First-principles data

Mg6ZnSn (P4/mmm), on the lattice of Mg6HgSn by GGA-PBEsol → mean density of states in a window of roughly ±0.2 eV centred on EF 0.432 states/eV per atom